DFT results

Calculations on Mg at the Si position (Mg_Si) in zincblende CSi (3C polytype, charge -1, spin 1/2, about C3v symmetry, nucleus: Si with 4 C at 1.88 to 1.89 Å, 3.38 Å from the atom with the most spin, mean of 3 alike) with r2SCAN on HSE06 geometries (remark: the isotropic part lacks core polarization) yield an isotropic part of the ²⁹Si hyperfine tensor of 3.92 MHz and an anisotropic ²⁹Si hyperfine constant b (A∥ = a + 2b) of -0.35 MHz.
With DD-PBE0 on HSE06 geometries, we obtain for Au on Si's site next to Sb on Si's site in diamond cubic Si (Fd-3m) (charge +1, spin 1/2, about Cs symmetry, nucleus: Si with 3 Si at 2.32 to 2.35 Å and 1 Au at 2.42 Å, with the most spin) (remark: the ground state is unsure; the isotropic part lacks core polarization) an isotropic part of the ²⁹Si hyperfine tensor of -70.2 MHz and an anisotropic ²⁹Si hyperfine constant b (A∥ = a + 2b) of -29.9 MHz.
With HSE06, we obtain for Hf on Si's site next to Hf on Si's site in alpha-quartz SiO2 (P3221) (charge -1, spin 1/2, about C1 symmetry, nucleus: Si with 4 O at 1.58 to 1.63 Å, 5.15 Å from the atom with the most spin) (remark: the isotropic part lacks core polarization) an isotropic part of the ²⁹Si hyperfine tensor of -11.1 MHz and an anisotropic ²⁹Si hyperfine constant b (A∥ = a + 2b) of -0.79 MHz.